DFT results

When Ga$_{7}$P$_{2}$As$_{3}$Sb$_{2}$ (Cm, monoclinic) is calculated with r²SCAN+rVV10, the hole mass (harmonic mean over directions) is 0.222 m_e and the median energy of the optical transitions is 4.084 eV.
When LaCdPO (R-3m, rhombohedral) is calculated with r2SCAN meta-GGA, the density is 6.064 g/cm³, the mean distance to the nearest neighbour is 2.454 Å, the lattice constant a is 4.192 Å, the lattice constant c is 32.20 Å and the mean distance from the Cd site to its 4 nearest neighbours is 2.637 Å.
We ran r²SCAN+rVV10 on C8H9NOS (P-1) (at 3 GPa) (remark: doubtful) and found that its mean electron effective mass is 2.82 electron masses.
When metallic lithium (Li) (I4/mmm, tetragonal) is calculated with rMS-RPBEl, the density of states within about 0.2 eV of the Fermi level is 0.483 states/eV per atom and the mean Fermi velocity is 8.281 10⁵ m/s.
When C$_{10}$H$_{5}$FN$_{2}$ (P-1, triclinic) is calculated with PBEsol+D3, the calculated smallest direct gap is 2.315 eV.
We ran r2SCAN meta-GGA on Ti2FeIr2PdAl2 (P-4m2) and found that its volume is 14.0 Å³ per atom.
We ran mBJ on α-O (C2/m) (at 1.5 GPa) and found that its net magnetic moment is 1.00 μB per atom.
When C$_{20}$H$_{10}$N$_{4}$S$_{2}$ (P-1, triclinic) (under 3 GPa) is calculated with HSE06+D3(BJ), the volume is 9.6 Å³ per atom.
When La4AgS7 (C2/m) is calculated with r2SCAN meta-GGA, the density is 4.866 g/cm³, the mean distance to the nearest neighbour is 2.686 Å, the lattice constant a is 15.37 Å, the lattice constant b is 4.891 Å, the lattice constant c is 10.71 Å and the β of the conventional cell is 131.2 °.
When C$_{12}$H$_{8}$N$_{2}$O$_{4}$ (P-1, triclinic) is calculated with HSEsol (remark: doubtful), the hole mass (harmonic mean over directions) is 3.501 m_e.
We ran rev-vdW-DF2 on ordered Nb$_{2}$MoSi$_{1.5}$Ge$_{0.5}$ (Immm, orthorhombic) and found that its density of states within about 0.4 eV of the Fermi level is 0.634 states/eV per atom.
When Cd$_{5}$Hg$_{2}$STe$_{6}$ (Cm, monoclinic) (ε$_{biax}$ = +2.4% in the (001) plane, all other strains zero) is calculated with GW (G0W0@r²SCAN), the calculated band gap is 0.81 eV.
When V$_{5}$Mo$_{3}$ (P4/mmm, tetragonal) (+2.4% uniaxial deformation along [001], cell otherwise fixed) is calculated with r2SCAN meta-GGA, the density of states within about 0.2 eV of the Fermi level is 1.106 states/eV per atom and the uniaxial stress, positive in tension is 7.665 GPa.
We ran PBEsol0 on beryllium diphosphide (BeP$_{2}$) (P2$_{1}$/c, monoclinic) (under 5 GPa) and found that its calculated band gap is 2.32 eV.
When CsTcF$_{6}$ (R-3m, rhombohedral) (biaxially strained by -1.5% in the (0001) plane) is calculated with r2SCAN meta-GGA, the lattice constant a is 5.552 Å, the lattice constant c is 15.87 Å, the density is 4.053 g/cm³, the mean distance to the nearest neighbour is 2.040 Å, the shortest distance from F to its first shell of neighbours is 1.877 Å and the longest distance from F to its first shell of neighbours is 1.877 Å.
When Mg$_{4}$Pb (P-3m1, trigonal) is calculated with MACE-MPA-0 (machine-learned potential), the lowest optical phonon at the zone centre (negative if imaginary) is 37.47 cm⁻¹.
When Na3TaF8 (C2/c) (at 8 GPa) is calculated with HSE03, the calculated band gap is 6.96 eV.
We ran PBEsol+U on SrCdCu4O6 (Pmm2) and found that its calculated band gap is 0.00 eV.
When BaPb$_{3}$S$_{4}$ (P4/mmm, tetragonal) is calculated with AM05, the volume is 27.9 Å³ per atom.
We ran SevenNet-l3i5+D3(BJ) (machine-learned potential) on KAlTe$_{2}$ (I4/mcm, tetragonal) and found that its bulk modulus is 23 GPa.
We ran DFT (PBEsol) on MnFe$_{3}$PtNi$_{3}$ (Cm, monoclinic) (+3.6% [010]/[001] shear strain) (remark: not the ground state) and found that its net magnetic moment is 1.47 μB per atom.
We ran r2SCAN meta-GGA on ZrNbO$_{4}$ (Pmmm, orthorhombic) and found that its calculated band gap is 0.00 eV.
When ordered Cd$_{0.5}$Hg$_{0.5}$SiP$_{2}$ (I-4, tetragonal) is calculated with PET-OMat-S (machine-learned potential), the shear modulus (Hill average) is 39.49 GPa, the Young's modulus (Hill average) is 100.8 GPa, the elastic constant C11 is 115.5 GPa, the elastic constant C12 is 53.24 GPa, the elastic constant C13 is 59.55 GPa and the elastic constant C33 is 99.52 GPa.
When TlVBr$_{6}$ (F-43m, cubic) is calculated with DFT (PBEsol), the formation energy is -0.82 eV per atom.